Within PBEsol, TiCu₂Ga (F4̄3m, no. 216) is found to have a mean atomic volume of 13 Å3/atom.
Within PBEsol, Ga₅Si (P6̄2m, no. 189) is found to have a mean atomic volume of 17 Å3/atom.
CuGeF₆ (P1̄, no. 2) (-1.5% biaxial strain in the (001) plane) was studied in SevenNet-0 (machine-learned potential), where its mean atomic volume equals 12 Å3/atom.
ZrIrPtZn (I-4m2) was studied in vdW-DF-cx, where its mean atomic volume equals 16 Å3/atom.
ilmenite-type zinc metatitanate (R3̄, no. 148) (+2.4% biaxial strain in the (0001) plane) was studied in r2SCAN, where its mean atomic volume equals 11 Å3/atom.
Within r²SCAN+D3(BJ), Cs₂AsBr₅ (I4mm, no. 107) is found to have a mean atomic volume of 39 Å3/atom.
Within HSE06, BaMo2O4 (Cmcm) is found to have a mean atomic volume of 12 Å3/atom.
Within optB86b-vdW, LaCoNiAs2 (I-4m2) (-2% uniaxial strain along [001]) is found to have a mean atomic volume of 17 Å3/atom.
Within PET-MAD-S 1.6 (machine-learned potential), In₃B₂AsSb₄ (R3m, no. 160) is found to have a mean atomic volume of 26 Å3/atom.
Within SevenNet-l3i5 (machine-learned potential), Ru₄Zn₂AlGe (P4/mmm, no. 123) is found to have a mean atomic volume of 14 Å3/atom.
FrFeF₆ (R3̄, no. 148) was studied in PBEsol, where its mean atomic volume equals 18 Å3/atom.
Within SCAN+rVV10, InGa3Te3S (P3m1) (-1% biaxial strain in the (0001) plane) is found to have a mean atomic volume of 29 Å3/atom.
Within PBEsol, Ba₂La₂O₂S₃ (C2/m, no. 12) is found to have a mean atomic volume of 25 Å3/atom.
Within PBEsol, ZrNi2P2 (I4/mmm) (-0.5% biaxial strain in the (100) plane) is found to have a mean atomic volume of 13 Å3/atom.
Within SevenNet-l3i5 (machine-learned potential), TiPtO₄ (I4₁md, no. 109) is found to have a mean atomic volume of 11 Å3/atom.
AlGa₃P₄ (P3m1, no. 156) was studied in r2SCAN, where its mean atomic volume equals 20 Å3/atom.